Q: What does DFT-r2SCAN give for a film, in (100) orientation, of ZrIn₃ (thickness ≈ 11 Å, Pb substituted for the outermost In)?
A: The density of states within about 0.2 eV of the Fermi level is 0.492 states/eV per atom.

Q: What does DFT-PBEsol give for CaNiRuGe₂ (100) (I4̄m2, #119) (film thickness 8.0 Å)?
A: The density of states within about 0.2 eV of the Fermi level is 0.504 states/eV per atom.

Q: What does optPBE-vdW give for Cu₂InAlTe₄ (100) (I4̄2m, #121) (film thickness 15.2 Å)?
A: The calculated smallest direct gap is 0.751 eV.

Q: What does DFT-r2SCAN give for an arsenic-on-nickel substitution (site 2 of 3) in Ba₆Ni₅O₁₅ (R32, #155) (sublattice concentration 1/5)?
A: The net spin moment of the cell is 3 μB and the largest spin moment on one atom is 1.605 μB.

Q: What does HISS give for a chlorine-on-tellurium substitution (3-fold site) in a sheet of arsenic telluride (As₂Te₃) (8.33% Cl doping) (remark: doubtful)?
A: The net spin moment of the cell is 0.500 μB and the largest spin moment on one atom is 0.102 μB.

Q: What does DFT (LDA) give for Mn₂NiAl₃ (P4/mmm, #123)?
A: The magnetic moment is 0.73 μB per atom.

Task: estimate the DFT-r2SCAN result for Sc2Zr3Co2 (P-1).
Answer: density of states within about 0.4 eV of the Fermi level 1.079 states/eV per atom

Q: What does vdW-DF3-opt1 give for YOs₂Si₂ (100) (I4/mmm, #139) (film thickness 8.2 Å)?
A: The density of states within about 0.2 eV of the Fermi level is 0.843 states/eV per atom.

Q: What does DFT (LDA) give for BaIr2In5 (Immm)?
A: The density of states within about 0.2 eV of the Fermi level is 0.501 states/eV per atom.

Q: What does r2SCAN+D4 give for Ba₂SrS₃ (100) (Immm, #71) (film thickness 11.0 Å)?
A: The ionization energy is 3.94 eV.

Q: What does DFT-HSE06 give for Ta₈Mo (I4/mmm, #139)?
A: The calculated band gap is 0.00 eV.

Q: What does DFT-HSE06 give for Sr₄Zn₄BiAs₃F₄ (I4mm, #107)?
A: The formation energy is -1.96 eV per atom.

Q: What does DFT-PBEsol give for MgGa₂S₂Te₂ (P1, #1)?
A: The hole mass (harmonic mean over directions) is 0.856 m_e, the shear modulus (Hill average) is 17.11 GPa, the Young's modulus (Hill average) is 43.85 GPa, the highest zone-centre vibration of the computed cell is 342.8 cm⁻¹, the Poisson's ratio (Hill average) is 0.281 and the longitudinal speed of sound in a polycrystal is 3.615 km/s.

Q: What does r2SCAN+rVV10 give for a sheet of Mo3S3SeTe2 (Cm) (2 layers) (remark: doubtful)?
A: The electron effective mass is 0.71 electron masses.

Task: estimate the DFT-HSE06 result for Mg₃Ni₂In₂ (101̄1) (R3̄m, #166) (film thickness 11.5 Å) (remark: doubtful: the cells may differ in a second way, such as a distortion that only some of them made, so their differences needn't come from the stated change).
Answer: work function 3.46 eV

Task: estimate the r2SCAN+D3(BJ) result for VAl₄O₇ (Cmcm, #63).
Answer: largest spin moment on one atom 2.405 μB